Computed values

amorphous Si3N4 with surface densities of 4.3 NH2 and 4.3 NH per nm², reaction N-H* + Si3H8 → N-SiH2(SiH3)* + SiH4, 1.16 nm² surface unit cell, gas-phase pressure of 10 Pa | transition-state theory on r2SCAN+rVV10 (remark: not checked against measurements; its edge-sharing tetrahedra may be unusually reactive; one patch of a glass that a learned potential made; other bonds change too; the slab has a lower form) | Ea for desorption of the gaseous product (Arrhenius, 250 °C) 0.20 eV | log10(ν_des / s⁻¹) of the gaseous product at 250 °C 14.7 | base-10 logarithm of the product desorption rate constant in s⁻¹ at 250 °C 12.8
amorphous HfO2 surface with an OH density of 6.7 nm⁻², reaction O-H* + Si(nPr)(OMe)3 → O-Si(nPr)(OMe)2* + MeOH (Si(nPr)(OMe)3 = trimethoxy(propyl)silane), 1.19 nm² surface unit cell, gas-phase pressure of 10 Pa | transition-state theory on ωB97M-V//r2SCAN+rVV10 (remark: not checked against measurements; one patch of a glass that a learned potential made; other bonds change too) | Ea for desorption of the gaseous product (Arrhenius, 250 °C) 0.73 eV | base-10 logarithm of the product desorption rate constant in s⁻¹ at 250 °C 10.4
amorphous Al2O3 surface with an OH density of 7.2 nm⁻², reaction C6H5S* + H2 → PhSH + H* at a full inhibitor layer of benzenethiol (bound by PhSH + OH* → C6H5S* + H2O; 2.7 per nm²), 1.11 nm² surface unit cell, gas-phase pressure of 10 Pa | transition-state theory on ωB97M-V//r2SCAN+rVV10 (remark: r2SCAN+rVV10 missed its lab check on layers' densities and losses; one patch of a glass that a learned potential made; the reference surface relaxed to a lower form; the slab has a lower form) | Ea for desorption of the gaseous product (Arrhenius, 250 °C) 1.00 eV | base-10 logarithm of the product desorption rate constant in s⁻¹ at 250 °C 8.3
methylated amorphous SiO2 (a model of SiOCH), with 2.8 Si-CH3 and 1.4 OH per nm², carrying the product of O-H* + Ru(PhEt)(Et-chd) → O-Ru(PhEt)(Et-chd·H)*, reaction Ru(PhEt)(Et-chd·H)* + H2 → Ru(Et-chd·H)(H2)* + PhEt (with further changes of bonds), 1.45 nm² surface unit cell, gas-phase pressure of 10 Pa | transition-state theory on ωB97M-V//r2SCAN+rVV10 (remark: not checked against measurements; a structure isn't fully relaxed; one patch of a glass that a learned potential made; other bonds change too; the slab may have a lower form; with estimated vibrations) | Ea for desorption of the gaseous product (Arrhenius, 250 °C) 0.48 eV | base-10 logarithm of the product desorption rate constant in s⁻¹ at 250 °C 12.2
amorphous Ta2O5 surface with an OH density of 4.7 nm⁻², reaction O-H* + Hf(OtBu)4 → O-Hf(OtBu)3* + tBuOH (Hf(OtBu)4 = tetrakis(tert-butoxo)hafnium), 1.27 nm² surface unit cell, gas-phase pressure of 10 Pa | transition-state theory on HSE06-D3(BJ)//r2SCAN+rVV10 (remark: not checked against measurements; one patch of a glass that a learned potential made; the slab has a lower form) | Ea for desorption of the gaseous product (Arrhenius, 250 °C) 0.79 eV | base-10 logarithm of the product desorption rate constant in s⁻¹ at 250 °C 11.5
amorphous TiO2 with 4.1 OH per nm², reaction O-H* + Ru(EtCp)2 → O-Ru(EtCp)* + EtCpH (Ru(EtCp)2 = bis(ethylcyclopentadienyl)ruthenium) at a full inhibitor layer of aniline (bound by aniline + OH* → C6H6N* + H2O; 2.7 per nm²), less one molecule per cell,, 1.46 nm² cell, gas at 10 Pa | transition-state theory on r2SCAN+rVV10 (remark: not checked against measurements; one patch of a glass that a learned potential made; the separated products may be too high; with estimated vibrations) | Ea for desorption of the gaseous product (Arrhenius, 250 °C) 0.96 eV | log10(ν_des / s⁻¹) of the gaseous product at 250 °C 18.3 | base-10 logarithm of the product desorption rate constant in s⁻¹ at 250 °C 9.0
amorphous InGaZnO4 surface with an OH density of 6.9 nm⁻², reaction O-H* + Ru(EtCp)2 → O-Ru(EtCp)* + EtCpH (Ru(EtCp)2 = bis(ethylcyclopentadienyl)ruthenium), 1.16 nm² surface unit cell, gas-phase pressure of 10 Pa | transition-state theory on r2SCAN+rVV10 (remark: not checked against measurements; one patch of a glass that a learned potential made; the slab has a lower form) | Ea for desorption of the gaseous product (Arrhenius, 250 °C) 1.62 eV | log10(ν_des / s⁻¹) of the gaseous product at 250 °C 19.4 | base-10 logarithm of the product desorption rate constant in s⁻¹ at 250 °C 3.8
amorphous Si2N2O surface terminated with 1.7 NH2, 3.4 OH and 3.4 NH groups per nm², reaction N-H* + PCl3 → N-PCl2* + HCl, 1.18 nm² surface unit cell, gas-phase pressure of 10 Pa | transition-state theory on ωB97M-V//r2SCAN+rVV10 (remark: not checked against measurements; its edge-sharing tetrahedra may be unusually reactive; one patch of a glass that a learned potential made; the adsorbed by-product has given its proton to another atom; the slab has a lower form) | Ea for desorption of the gaseous product (Arrhenius, 250 °C) 0.49 eV | base-10 logarithm of the product desorption rate constant in s⁻¹ at 250 °C 11.8
hydroxylated monoclinic ZrO2(-111) with 4.5 bridging OH nm⁻², reaction C6H11O* + H2O → C6H12O + OH* at a full inhibitor layer of 3-hexyne (bound by hexyne + H* → C6H11*; 3.0 per nm²), 1.33 nm² surface unit cell, gas-phase pressure of 10 Pa | transition-state theory on HSE06-D3(BJ)//r2SCAN+rVV10 (remark: r2SCAN+rVV10 missed its lab check on layers' densities and losses) | Ea for desorption of the gaseous product (Arrhenius, 250 °C) 0.88 eV | base-10 logarithm of the product desorption rate constant in s⁻¹ at 250 °C 9.9
TiN(111) with θ(O) = 1 at the next N sites and θ(H) = 1/3 on top of the O, reaction Ru(tmm)(CO)3 → Ru(tmm)(CO)2* + CO (Ru(tmm)(CO)3 = tricarbonyl(trimethylenemethane)ruthenium), 0.93 nm² surface unit cell, gas-phase pressure of 10 Pa | transition-state theory on optB88-vdW//r2SCAN+rVV10 (remark: not checked against measurements; with estimated vibrations) | Ea for desorption of the gaseous product (Arrhenius, 250 °C) 0.27 eV | base-10 logarithm of the product desorption rate constant in s⁻¹ at 250 °C 11.2
amorphous MoO3 with 4.1 OH per nm² (a model of molybdenum's native oxide), reaction C3H9OSi* + H2 → C3H10OSi + H* at a full inhibitor layer of (dimethylamino)trimethylsilane (bound by SiMe3(NMe2) + H* → SiC3H9* + C2H7N; 2.7 per nm²), 1.46 nm² cell, gas at 10 Pa | transition-state theory on ωB97M-V//r2SCAN+rVV10 (remark: r2SCAN+rVV10 missed its lab check on layers' densities and losses; one patch of a glass that a learned potential made) | Ea for desorption of the gaseous product (Arrhenius, 250 °C) 0.58 eV | base-10 logarithm of the product desorption rate constant in s⁻¹ at 250 °C 12.0